According to optB86b-vdW, Bi₃Se₄Br (space group No. 12) has a formation energy of -0.44 eV per atom.

According to r²SCAN, Sc₄Ir₂Pd (space group No. 139) has a formation energy of -0.90 eV per atom.

At the r²SCAN+rVV10 level, Cd₂Ge₂As₃P (space group No. 5) shows a formation energy of -0.14 eV per atom.

According to r²SCAN+rVV10, AgCuZnSiTe₄ (space group No. 82) has a formation energy of -0.18 eV per atom.